Simulation summary

r²SCAN predicts that tetragonal ScPt2Ga7 in I4/mmm (remark: metallic, and in good metals electrons carry most of the heat) has a bulk over shear modulus of 2.42, a longitudinal sound speed of 4.37 km/s, a transverse sound speed of 2.26 km/s, a mean sound speed of 2.53 km/s, a Debye temperature of 291 K and a minimum lattice thermal conductivity of 0.74 W/(m K). r²SCAN predicts that tetragonal La5Al2As in I4/mcm (remark: metallic, and in good metals electrons carry most of the heat) has a bulk over shear modulus of 1.97, a longitudinal sound speed of 3.76 km/s, a transverse sound speed of 2.07 km/s, a mean sound speed of 2.31 km/s, a Debye temperature of 222 K and a minimum lattice thermal conductivity of 0.46 W/(m K). r2SCAN+rVV10 predicts that orthorhombic Ba3Pd2Bi7 in Cmmm (remark: metallic, and in good metals electrons carry most of the heat) has a bulk over shear modulus of 3.32, a longitudinal sound speed of 2.76 km/s, a transverse sound speed of 1.28 km/s, a mean sound speed of 1.44 km/s, a Debye temperature of 136 K and a minimum lattice thermal conductivity of 0.30 W/(m K). r2SCAN+rVV10 predicts that triclinic C10H7Cl2NO in P-1 has a bulk over shear modulus of 2.18, a longitudinal sound speed of 3.54 km/s, a transverse sound speed of 1.89 km/s, a mean sound speed of 2.11 km/s, a Debye temperature of 285 K and a minimum lattice thermal conductivity of 0.84 W/(m K).